SiPdGe (space group P4/nmm) by DFT-LDA → electronic density of states near the Fermi level (within about 0.2 eV) 0.464 states/eV per atom
Pd4B3 (space group C2/c) by GGA-PBEsol → density 9.884 g/cm^3, mean nearest-neighbor separation 2.144 Å, lattice parameter along the a axis 6.736 Å, lattice parameter b 5.412 Å, c lattice constant 8.574 Å, β (conventional cell) 99.96 degrees